Formula, Space group, Theory, Result
CrRb2Se2, Ibam, r²SCAN+rVV10, Bader volume averaged over Rb sites 30.1 Å3; Bader volume averaged over Cr sites 14.4 Å3; Bader volume averaged over Se sites 42.7 Å3
HgSc(CO3)2, P-1, r²SCAN, Bader volume averaged over Hg sites 24.0 Å3; Bader volume averaged over Sc sites 8.5 Å3; Bader volume averaged over C sites 2.9 Å3; Bader volume averaged over O sites 14.1 Å3
Hg2TlRbCl6, C2/c, r²SCAN+rVV10, Bader volume averaged over Rb sites 26.5 Å3; Bader volume averaged over Tl sites 29.2 Å3; Bader volume averaged over Hg sites 23.4 Å3; Bader volume averaged over Cl sites 31.3 Å3
PbPu3H, Pm-3m, r²SCAN, Bader volume averaged over Pu sites 24.8 Å3; Bader volume averaged over Pb sites 35.4 Å3; Bader volume averaged over H sites 6.3 Å3